Calculated properties

Crystal & Symmetry & Case & Method & Remark & Result \\
\hline
rhombohedral Be3 Cd1 S7 Zn3 & R3m, No. 160 & neutral V_Be (site 1 of 3), 42-atom cell & r²SCAN+D4 & doubtful: the moment doesn't fit the electron count, so bands are partly filled on this k-mesh & net magnetic moment of the simulation cell (spin only) 1.749 μB; maximum local spin moment 0.246 μB \\
In2S2Se & - & sheet & HSE & - & electron affinity χ 5.71 eV \\
tetragonal Co1 Ru3 Sc4 & I4/mmm, No. 139 & neutral Hᵢ, 32-atom cell & r²SCAN & - & density of states within about 0.4 eV of the Fermi energy 0.684 states/eV per atom \\
rhombohedral Pd2 Se3(0001) surface & R-3c, No. 167 & 8.2 Å film & OFR2 & doubtful: it includes the strain energy of another functional's geometry & γ_surf 0.35 J m-2 \\